DFT results

The (010) surface of V3W2Mo3 (space group Immm) (10.9 Å film) was studied in HSE, where its vacuum work function equals 4.8 eV.

CaLaAgSi3 (space group Fmmm) was studied in LDA, where its density of electronic states g(E) within roughly 0.4 eV on either side of the Fermi level equals 0.368 states/eV per atom.

Zr$_2$CoPd$_3$Ge$_3$ (space group Amm2) was studied in LDA (remark: doubtful: it includes the strain energy of another functional's geometry), where its formation enthalpy equals -0.7 eV/atom.

Cr substituting for Mo (site 1 of 2) in ZrV$_3$Mo$_2$N$_6$ (space group P3m1) (25% Cr) was studied in HSEsol, where its density of electronic states g(E) within roughly 0.4 eV on either side of the Fermi level equals 0.354 states/eV per atom.

A neutral F interstitial in Cs2IrFCl5 (space group I4mm) (36-atom cell) was studied in GGA-PBEsol, where its density of electronic states g(E) within roughly 0.4 eV on either side of the Fermi level equals 0.585 states/eV per atom, its spin polarization near the Fermi level equals -29.75 %, its net spin magnetic moment per cell equals 2.993 Bohr magnetons and its largest local magnetic moment (spin contribution) equals 0.538 Bohr magnetons.

Within r2SCAN+rVV10, the (100) facet of chromium diphosphide (space group C2/m) (7.1 Å film) (remark: doubtful: it includes the strain energy of another functional's geometry) is found to have a surface energy per unit area of 1.8 J/m2.

Within vdW-DF2, the (100) facet of K$_2$CdSnS$_4$ (space group I-4) (14.5 Å film) (remark: doubtful: it includes the strain energy of another functional's geometry) is found to have a surface energy per unit area of 0.3 J/m2.

The (001) surface of MnPt3Cu (space group Cmcm) (7.7 Å film) was studied in SevenNet-l3i5 (machine-learned potential) (remark: not the ground state), where its surface energy per unit area equals 1.9 J/m2.

Within WC, Li2RbF3 (space group I4/mmm, No. 139) is found to have a harmonic mean of the directional hole effective masses of 2.241 mₑ, a C$_{11}$ of 62.01 GPa, a C$_{12}$ of 79.32 GPa, a C$_{13}$ of 9.84 GPa and a C$_{33}$ of 78.76 GPa.

Within LDA, the (10-11) facet of ScInO (space group R-3m) (11.8 Å film) (remark: doubtful: it includes the strain energy of another functional's geometry) is found to have a surface energy per unit area of 0.9 J/m2.

A neutral Sr vacancy in SrNbO3 (space group I4/mcm) (40-atom cell) was studied in TM, where its density of electronic states g(E) within roughly 0.4 eV on either side of the Fermi level equals 0.242 states/eV per atom.

A (10-10) film of Mn2Fe3Al4 (about 14 Å thick (on the ordered crystal's own axes), with In for the outermost Al) was studied in r²SCAN (remark: doubtful), where its density of electronic states g(E) within roughly 0.2 eV on either side of the Fermi level equals 0.578 states/eV per atom, its spin polarization near the Fermi level equals -24.15 % and its largest local magnetic moment (spin contribution) equals 3.692 Bohr magnetons.

Within LDA, a neutral F interstitial in Sn6GeSi5 (space group P3m1) (36-atom cell, from the pure elements) (remark: doubtful: it includes the strain energy of another functional's geometry) is found to have a formation energy E$_f$ of -3.0 eV.

Within r²SCAN, Hg substituting for Au (site 2 of 2) in Ba6IrPtAu2 (space group R3) (7.14% Hg) is found to have an a-axis length of 8.009 Å, a c of 22.03 Å, an average bond length at the dopant site (6 nearest neighbors) of 3.450 Å and a lattice volume change on a per-atom basis of 0.326 %.

KLi$_2$AcBi$_2$ (space group P-3m1) was studied in PET-OMat-S (machine-learned potential), where its C$_{44}$ equals 14.36 GPa, its Poisson's ratio (Voigt–Reuss–Hill average) equals 0.166, its longitudinal wave speed c$_L$ in a polycrystal equals 2.655 km/s, its isotropic aggregate V$_S$ equals 1.681 km/s and its θ$_D$ from elastic constants equals 172.5 K.

Within r²SCAN, Ba substituting for Rb (6-fold site) in Rb$_4$CdBr$_6$ (space group R-3c) (1 in 16) is found to have an a-axis length of 13.19 Å, a c of 16.25 Å, an average bond length at the dopant site (6 nearest neighbors) of 3.220 Å and a lattice volume change on a per-atom basis of 0.604 %.